α-cristobalite SiO2(101) surface with 4.9 single silanol groups per nm², band of the O-H stretch of weakly hydrogen-bonded OH bonded to Si (the higher in wavenumber of 2 such; 2 modes per cell) at the reacting site before the step O-H* + HfCp2Me2 → O-Hf(C5H5)2Me* + CH4, slab model with a cell area of 1.6 nm² by r2SCAN+rVV10 (remark: such values missed their lab check in r2SCAN+rVV10; rough for a hydrogen-bonded group) -> anharmonic frequency (Morse estimate) 3582 1/cm
β-Si3N4(0001) surface terminated with 6.0 NH2 and 6.0 NH per nm², band of the symmetric N-H stretch of weakly hydrogen-bonded NH2 bonded to Hf and Si (2 modes per cell) at the reacting site after the step N-H* + N-HfCl3* → (N)2HfCl2* + HCl (earlier: HfCl4 binds at N-H and loses Cl as HCl), slab model with a cell area of 1.5 nm² by r2SCAN+rVV10 (remark: such values missed their lab check in r2SCAN+rVV10; the product may have lower forms; rough for a hydrogen-bonded group) -> anharmonic frequency (Morse estimate) 3236 1/cm